Ta<sub>2</sub>AsP [No. 44], (010) facet, 3.4 Å film; PBE; EA 4.74 eV
NaCl-type SnTe, (001) facet, 12.8 Å film; SCAN; IP 4.13 eV
barium lanthanum tantalum oxide (Ba<sub>2</sub>LaTaO<sub>6</sub>) [No. 148], neutral Ta<sub>i</sub> defect, 30-atom cell, from the pure elements; r2SCAN; defect formation enthalpy ΔH<sub>f</sub> 6.04 eV
NaFeAs [P4/nmm], Cu substituting for Fe, 25% Cu; PBEsol (remark: doubtful: the cells may be in different spin or electronic states, so their differences needn't come from the stated change); a-axis length 3.929 Å; unit-cell edge length c 6.925 Å; relative change in volume per atom 3.874 %
GeSe2 [I-42d], (110) surface, 10.7 Å film; HSE06; EA 4.47 eV
stishovite (SiO<sub>2</sub>), neutral v<sub>Si</sub> defect, 48-atom cell; mBJ; net spin magnetisation per cell 4 μB; maximum atom-resolved spin moment 0.650 μB
Bi<sub>2</sub>Sb<sub>2</sub>SeTe<sub>5</sub> [No. 6], two-dimensional structure, 1 layer; LDA (remark: doubtful); IP 5.31 eV
clausthalite (PbSe), (001) facet, 12.4 Å film; WC (remark: doubtful: it includes the strain energy of another functional's geometry); surface formation energy 0.26 J/m^2
niobium sulfide (NbS<sub>2</sub>) [No. 194], two-dimensional structure, 1 layer; PBE+D3(BJ); energy of cleavage 0.59 J/m^2
ScBS<sub>3</sub> [No. 119]; PBEsol (remark: doubtful); DOS within ~0.2 eV of E<sub>F</sub> 0.222 states/eV per atom
TiTaSiGe [No. 59]; PBEsol; DOS within ~0.2 eV of E<sub>F</sub> 0.463 states/eV per atom
ruthenium nickel germanide (RuNiGe<sub>2</sub>) [No. 4], (100) facet, 14.1 Å film; PBE; calculated bandgap energy 0.00 eV
orthorhombic Ca<sub>2</sub>Si, neutral v<sub>Ca</sub> defect (3-fold site), 24-atom cell; HSE06 (remark: doubtful: the moment doesn't fit the electron count, so bands are partly filled on this k-mesh); calculated maximum gap around the Fermi energy 0.579 eV; calculated E<sub>gap</sub> (HOMO-LUMO) 0.000 eV; net spin magnetisation per cell 1.75 μB; maximum atom-resolved spin moment 0.266 μB; vs observed: undoped Ca2Si (Pnma): band gap 0.9 eV (298 K, from conductivity slope or optical absorption edge, not stated which)
lithium gallium selenide (LiGaSe<sub>2</sub>) [No. 160]; PET-OMAD-S (machine-learned potential); enthalpy of formation -0.78 eV/atom
hafnium zirconium nitride (HfZrN<sub>2</sub>) [No. 123], (110) facet, 6.8 Å film; PBEsol; calculated bandgap energy 0.00 eV
thallium iodide (TlI) [No. 139], neutral Tl<sub>i</sub> defect, under +1% of biaxial strain in the (001) plane, 32-atom cell, I-rich; SevenNet-0 (machine-learned potential); defect formation enthalpy ΔH<sub>f</sub> 1.60 eV
TiO2 [Pnma], (010) surface, 7.5 Å film; r2SCAN; IP 8.09 eV; vs observed: TiO2 (phase not stated): ionisation energy 7.3 eV
Pd-Ag-Cu-Sn compound Pd<sub>3</sub>Ag<sub>2</sub>CuSn<sub>2</sub> [No. 25]; PET-OMAD-S (machine-learned potential); G<sub>VRH</sub> 35.10 GPa; Hill-averaged Young's modulus 96.89 GPa; Voigt-Reuss-Hill Poisson ratio ν<sub>VRH</sub> 0.380
W<sub>2</sub>SSe<sub>3</sub> [No. 26], two-dimensional structure, 1 layer; HSE06@PBE (remark: doubtful); IP 5.57 eV
B2 CoFe [Pm-3m], (110) surface, 10.0 Å film; WC (remark: doubtful: it includes the strain energy of another functional's geometry); surface formation energy 2.82 J/m^2
MgZnO2 [R-3m], (10-10) surface, 4.4 Å film; PBE; IP 4.17 eV
magnesium cadmium zinc oxide (MgCdZn<sub>2</sub>O<sub>4</sub>) [No. 38]; MACE-MPA-0 (machine-learned potential); G<sub>VRH</sub> 26.77 GPa; Hill-averaged Young's modulus 73.50 GPa
GaBP<sub>2</sub> [No. 160], neutral v<sub>Ga</sub> defect, 28-atom cell; PBEsol+D3 (remark: doubtful); net spin magnetisation per cell 0.232 μB; maximum atom-resolved spin moment 0.019 μB
lanthanum nickel silicide (LaNi<sub>2</sub>Si<sub>2</sub>) [No. 139], (100) facet, 8.2 Å film; PBE (remark: doubtful); DOS within ~0.2 eV of E<sub>F</sub> 0.698 states/eV per atom